crystal, symmetry, functional, remark, energy of formation [eV per atom]
Hf2TiC3, Immm, GGA-PBEsol, -, -0.95
Ti2Sn2S5Se3, Pm, LDA, doubtful: it includes the strain energy of another functional's geometry, -0.81